Calculated properties

gas-phase ion-pair formation e⁻ + SiCl2(OtBu) → SiCl(OtBu)⁺ + Cl⁻ + e⁻ / r²SCAN-D4//ωB97X-D3(BJ) (remark: not checked against measurements) / thermodynamic threshold energy at 0 K: 7.87 eV
the gas-phase dissociative ionization e⁻ + AlMe2(CH2tBu) → AlMe(CH2tBu)⁺ + CH3 + 2 e⁻ / PBE0-D3(BJ)//ωB97X-D3(BJ) (remark: not checked against measurements) / thermodynamic threshold energy at 0 K: 9.10 eV
gas-phase dissociative ionization e⁻ + Zr(vinyl)Cl3 → ZrCl3⁺ + C2H3 + 2 e⁻ / B2GP-PLYP-D3(BJ)//ωB97X-D3(BJ) (remark: not checked against measurements) / thermodynamic threshold energy at 0 K: 11.29 eV
gas-phase dissociative electron attachment e⁻ + ZnMe2 → ZnMe + CH3⁻ / B2GP-PLYP-D3(BJ)//ωB97X-D3(BJ) (remark: not checked against measurements) / thermodynamic threshold energy at 0 K: 3.13 eV
the gas-phase ion-pair formation e⁻ + TaOI2 → TaOI⁺ + I⁻ + e⁻ / r²SCAN-D4//ωB97X-D3(BJ) (remark: not checked against measurements) / thermodynamic threshold energy at 0 K: 8.49 eV
gas-phase DEA reaction ZrF4(OH2) + e⁻ → ZrF3(OH2) + F⁻ / ωB97M-V//ωB97X-D3(BJ) (remark: not checked against measurements) / thermodynamic threshold energy at 0 K: 3.39 eV
gas-phase dissociative ionization e⁻ + Mg(OH)(OEt) → Mg(OEt) + OH⁺ + 2 e⁻ / PBE0-D3(BJ)//ωB97X-D3(BJ) (remark: not checked against measurements) / thermodynamic threshold energy at 0 K: 17.33 eV
gas-phase dissociative ionization e⁻ + TaMeCl2 → TaMeCl⁺ + Cl + 2 e⁻ / r²SCAN-D4//ωB97X-D3(BJ) (remark: not checked against measurements; a ground state's spin is unsure) / thermodynamic threshold energy at 0 K: 12.10 eV
the gas-phase dissociative electron attachment e⁻ + SnF2(NH2)2 → SnF2(NH2)⁻ + NH2 / ωB97M-V//ωB97X-D3(BJ) (remark: not checked against measurements) / thermodynamic threshold energy at 0 K: -0.15 eV
SH⁻ + Y DEA channel of gaseous Y(SH) / CCSD(T)//ωB97X-D3(BJ) (remark: not checked against measurements; an atom's spin-orbit lowering may be too small) / thermodynamic threshold energy at 0 K: 1.69 eV
electron-impact fragmentation of CH2OH gas into the cation HOCH⁺ and the atomic anion H⁻, parent molecule: hydroxymethyl radical / CCSD(T)//ωB97X-D3(BJ) (remark: not checked against measurements) / thermodynamic threshold energy at 0 K: 11.62 eV
electron-impact polar dissociation of NbS gas to S⁻ + Nb⁺ / ωB97M-V//ωB97X-D3(BJ) (remark: not checked against measurements; unsure, as CCSD(T) disagrees; an atom's spin-orbit lowering may be too small) / thermodynamic threshold energy at 0 K: 9.63 eV
reaction Zn(NCO)2(g) + e⁻ → Zn(NCO)(g) + NCO⁻(g) / r²SCAN-D4//ωB97X-D3(BJ) (remark: not checked against measurements) / thermodynamic threshold energy at 0 K: 0.90 eV
the gas-phase dissociative electron attachment e⁻ + In(MeCp)Me → In(MeCp)⁻ + CH3 / r²SCAN-D4//ωB97X-D3(BJ) (remark: not checked against measurements) / thermodynamic threshold energy at 0 K: 0.32 eV
the gas-phase dissociative ionization e⁻ + CH2I → CH2⁺ + I + 2 e⁻ / CCSD(T)//ωB97X-D3(BJ) (remark: not checked against measurements) / thermodynamic threshold energy at 0 K: 13.08 eV
non-resonant production of the fragment ion pair Y⁺ + OH⁻ by electron impact on gaseous Y(OH) / PBE0-D3(BJ)//ωB97X-D3(BJ) (remark: not checked against measurements; a ground state's spin is unsure) / thermodynamic threshold energy at 0 K: 10.10 eV
gas-phase dissociative ionization e⁻ + Zr(NMe2)3 → Zr(NMe2)2 + NMe2⁺ + 2 e⁻ / ωB97M-V//ωB97X-D3(BJ) (remark: not checked against measurements; a ground state's spin is unsure; spin-contaminated; the ion is taken intact, though it has a lower isomer) / thermodynamic threshold energy at 0 K: 12.66 eV
the gas-phase dissociative electron attachment e⁻ + PO2F → POF + O⁻ / CCSD(T)//ωB97X-D3(BJ) (remark: not checked against measurements) / thermodynamic threshold energy at 0 K: 3.27 eV
the gas-phase dissociative ionization e⁻ + Ir(CO)2(NO) → Ir(CO)(NO) + CO⁺ + 2 e⁻ / ωB97M-V//ωB97X-D3(BJ) (remark: not checked against measurements; unsure, as CCSD(T) disagrees) / thermodynamic threshold energy at 0 K: 15.84 eV
gas-phase dissociative electron attachment e⁻ + ZnMe(GeH3) → ZnMe + GeH3⁻ / r²SCAN-D4//ωB97X-D3(BJ) (remark: not checked against measurements) / thermodynamic threshold energy at 0 K: 1.22 eV
gas-phase DEA reaction WF4(NH2) + e⁻ → WF3(NH2) + F⁻ / ωB97M-V//ωB97X-D3(BJ) (remark: not checked against measurements) / thermodynamic threshold energy at 0 K: 1.92 eV
gas-phase dissociative ionization e⁻ + Zn(tBu)2 → Zn(tBu)⁺ + tBu + 2 e⁻ / B2GP-PLYP-D3(BJ)//ωB97X-D3(BJ) (remark: not checked against measurements) / thermodynamic threshold energy at 0 K: 8.89 eV
gas-phase DEA reaction MoCl2Br + e⁻ → MoClBr + Cl⁻ / PBE0-D3(BJ)//ωB97X-D3(BJ) (remark: not checked against measurements) / thermodynamic threshold energy at 0 K: 0.41 eV
e + CFBr → F + CBr+ + 2e (dissociative ionization, gas phase) / ωB97M-V//ωB97X-D3(BJ) / thermodynamic threshold energy at 0 K: 13.76 eV